DFT results

We ran PET-OMAD-S (machine-learned potential) on Au5Cu6Zn in #71 and found that its shear modulus (Hill average) is 36.94 GPa, its Young's modulus (Hill average) is 102.4 GPa, its Poisson's ratio (Hill average) is 0.386, its longitudinal speed of sound in a polycrystal is 3.738 km/s, its transverse speed of sound in a polycrystal is 1.612 km/s and its elastic Debye temperature is 225.3 K.

When Ag5Cu in #164 is calculated with SevenNet-0 (machine-learned potential), the shear modulus (Hill average) is 17.81 GPa, the Young's modulus (Hill average) is 50.25 GPa, the elastic constant C11 is 124.0 GPa, the elastic constant C12 is 83.45 GPa, the elastic constant C13 is 76.17 GPa and the elastic constant C33 is 126.1 GPa.